compound; space group; case; method; remark; result; experiment
Li8BC7; C2/m; two widely spaced dopants; r2SCAN+D3(BJ); -; "cell spin magnetic moment 2 μB; highest spin magnetic moment among all atomic sites 0.149 μB"; -
gallium aluminum antimonide GaAlSb2; R3m; Cd(Ga) center, 1 in every 7 substituted; TPSS; doubtful: it includes the strain energy of another functional's geometry; energy of substitution 0.77 eV; -
Ga3P2As; Cm; v(Ga)^0 center (site 4 of 6), 36 atoms per supercell, pure elements as reference; r2SCAN; doubtful; E_f 3.98 eV; -
HgCdSTe; Pmm2; Au(Cd) center, 25% Au-doped, +2% (001) epitaxial strain ({001} in tetragonal indexing); PBE; -; calculated HOMO-LUMO gap 0.000 eV; -
CaPd5 intermetallic; P6/mmm; Au(Pd) center (8-fold site), 1 in every 30 substituted; PBEsol; -; DOS near E_F (about ±0.4 eV) 0.805 states/eV per atom; -
IrAsI; -; sheet; PBE; doubtful; work function φ 4.69 eV; -
Cd2HgZn2Se5; Cm; -; PBEsol; -; formation energy per atom -0.50 eV per atom; -
hexagonal La2O2S; P-3m1; neutral La vacancy, 30-atom cell; PBEsol; doubtful: the moment doesn't fit the electron count, so bands are partly filled on this k-mesh; "calculated widest gap in the density of states around E_F 2.915 eV; calculated HOMO-LUMO gap 0.000 eV"; -
SnTiS2Te2; P3m1; Bi(Sn) center, 1 in every 4 substituted; optB88-vdW; -; DOS near E_F (about ±0.4 eV) 0.398 states/eV per atom; -
hexagonal molybdenum phosphide; -; -; PBEsol; -; "DOS near E_F (about ±0.2 eV) 0.405 states/eV per atom; average v_F 6.040 10⁵ m/s"; -
HfZr2SnS8; Cm; -; r2SCAN+D3(BJ); -; effective mass of electrons 0.58 m_e; -
In2GaP2Sb; P3m1; neutral P vacancy (site 4 of 4), 36-atom cell, from the pure elements; PBEsol; -; E_f 2.28 eV; -
Mo2S2SeTe; P3m1; Bi(Se) center, 1 in every 4 substituted; PBE+D3(BJ); -; "lattice parameter along the a axis 3.250 Å; unit-cell parameter c 12.88 Å; ⟨d⟩ from the doped site to its 3 NNs 2.843 Å; relative variation of the volume per atom 1.601 %"; -
NbSiC2; R3m; P(C) center (next to 3 Nb and 1 Si), 1 in every 14 substituted; LDA; -; DOS near E_F (about ±0.4 eV) 0.418 states/eV per atom; -
Ti2SiGe; P2/m; v(Si)^0 center, +1.5% biaxial strain in the (001) plane of the ordered structure, 24-atom supercell; LDA; -; DOS near E_F (about ±0.4 eV) 0.727 states/eV per atom; -
SrAl4 intermetallic; I4/mmm; v(Sr)^0 center, supercell of 25 atoms; PBE; -; "mean outward displacement of first-shell atoms from the defect site -0.017 Å; maximum change in position of a host atom 0.059 Å"; -
BiIn2SbTe6; Cm; sheet, 1 layer; r2SCAN+rVV10; doubtful: it includes the strain energy of another functional's geometry; formation energy per atom -0.23 eV per atom; -
Cu3Au-type Rh3Hf; -; (111) facet, 6.8 Å thick layer; PBE; -; DOS near E_F (about ±0.2 eV) 1.165 states/eV per atom; -
Ga4Sb3P; P-43m; -; revPBE+D3(BJ); doubtful: it includes the strain energy of another functional's geometry; mixing enthalpy with respect to F-43m GaSb and F-43m GaP 43.21 meV atom⁻¹; -
In3PAsSb; Imm2; (100) facet, 10.9 Å thick layer; PBEsol; -; valence band maximum below the vacuum level 4.66 eV; -
Sb2Se2Te; R-3m; Ge(Sb) center, +3% biaxial strain in the (0001) plane (indexed on the ordered cell), 1 in 14; PBE+D3(BJ); -; "lattice parameter along the a axis 4.232 Å; unit-cell parameter c 27.78 Å; ⟨d⟩ from the doped site to its 6 NNs 2.993 Å; relative variation of the volume per atom -0.665 %"; -
Pd3Ag2CuSn2; Pmm2; -; PBEsol; -; "DOS near E_F (about ±0.4 eV) 0.388 states/eV per atom; isotropic shear modulus μ (Hill approximation) 34.22 GPa; aggregate Young's modulus Y (VRH) 95.08 GPa; VRH Poisson's ratio 0.389"; -
cadmium (Cd); I4/mmm; (001) facet, 13.0 Å thick layer; LDA; -; work function φ 4.17 eV; Cd (P63/mmc): work function = 4.04 eV (mean of literature values)
platinum palladium antimonide Pt3PdSb8; R-3; -; MACE-MPA-0 (machine-learned potential); -; atomic volume 23.5 Å³/atom; -